DFT results

Formula; Space group; Functional; E_form [eV atom⁻¹]
antiperovskite La3InC; -; r2SCAN+rVV10; -0.46
Cr2UO6; P-31m; r2SCAN+U; -2.73
Zr3Co4Sn3; Imm2; r2SCAN; -0.42
L12 Mn3Sb; Pm-3m; r2SCAN; -0.08
CuAu-ordered GaSb0.5As0.5; P-4m2; r2SCAN; -0.31
IrSn2; Fm-3m; r2SCAN; -0.30
Ca2La2O3Te2; I4/mmm; r2SCAN; -2.83
Cs2SnAs2; Ibam; r2SCAN+rVV10; -0.60